{"formula": "Mg4Te3Se", "sg": "Pmm2", "xc": "LAK", "average volume per atom [Å3/atom]": 32.4}